DFT results

DFT (r2SCAN) gives Mg6Te5Se (space group C2/m) a formation energy of -1.0 eV per atom.